Simulation summary

formula; space group; theory; transverse speed of sound in a polycrystal [km/s]; elastic Debye temperature [K]
Y3Sc3FeSbP; Pm, #6; PET-OMat-S (machine-learned potential); 2.707; 316.2
MoWIr2O8; P-1; PET-OMat-S (machine-learned potential); 3.012; 445.4
Ta3Nb4VC6N2; Cm, #8; MACE-MPA-0 (machine-learned potential); 2.932; 438.4
Na3BaSr2P3; Amm2, #38; MACE-MPA-0 (machine-learned potential); 2.799; 309.4
YNbO4; P2_1, #4; DFT (r2SCAN); 3.708; 536.7
Si5C7; P1; GFN1-xTB (tight binding); 6.129; 943.0
ordered GaAs0.75P0.25; P-43m, #215; GFN1-xTB (tight binding); 2.561; 296.2
Pt5Au3; I4/mmm; PET-OMAD-S (machine-learned potential); 1.375; 185.6
MgZnRh4O8; F-43m, #216; MACE-MPA-0 (machine-learned potential); 2.511; 373.1
ordered Al0.25In0.75N; P-43m, #215; DFT (PBEsol); 3.203; 441.9
RuPtRh2Ni2; C2/m, #12; SevenNet-0 (machine-learned potential); 2.233; 316.8
MoW2Sn6; C222, #21; DFT-LDA; 2.642; 329.7
ordered Al0.25In0.75As; P-43m, #215; DFT (PBEsol); 2.373; 263.5
Sc2TaNbRu4Si4; Pm, #6; PET-OMat-S (machine-learned potential); 3.200; 427.9
Zn2Ge2As3P; C2; PET-OMat-S (machine-learned potential); 2.874; 334.7
ordered Sc0.6In0.4N; Immm, #71; DFT (PBEsol); 4.458; 647.6
Na2AgIn3S6; C2/m; r²SCAN+D4; 2.644; 321.4
LiZn5; P-62m, #189; DFT (PBE); 2.315; 313.8
Sc2AlGaO6; R3, #146; SevenNet-0 (machine-learned potential); 4.352; 659.2
ordered Ta0.75Nb0.25P; C2, #5; DFT (PBE); 3.496; 459.4
SiGe3N4O2; P1, #1; MACE-MPA-0 (machine-learned potential); 3.912; 539.1
MgZnSnGeN4; P1, #1; PET-OMat-S (machine-learned potential); 3.714; 522.8
ordered LiMg0.25Hg0.75; Im-3m, #229; MACE-MPA-0 (machine-learned potential); 1.471; 184.6
Li4AlGa3C4; P-43m, #215; PET-OMAD-S (machine-learned potential); 5.270; 800.4
ordered InSb0.25As0.75; P-43m, #215; PET-OMat-S (machine-learned potential); 2.077; 218.6
K2Na3CuSb2; R3m; SevenNet-0 (machine-learned potential); 1.431; 153.1
Al2Ga2P3As; Amm2; DFT (PBEsol); 3.617; 434.6
Lu4SO5; C2, #5; MACE-MPA-0+D3(BJ) (machine-learned potential); 2.307; 314.0
BeGeAsP; I2_12_12_1, #24; DFT (PBEsol); 3.724; 463.4
Na4Ag2SbAs; Amm2, #38; PET-MAD-S 1.6 (machine-learned potential); 1.929; 219.7
Ta4Fe4BiSb3; P-43m, #215; MACE-MPA-0 (machine-learned potential); 2.299; 298.2
Ba3Al3Si2Ge; R32, #155; MACE-MPA-0 (machine-learned potential); 2.744; 298.2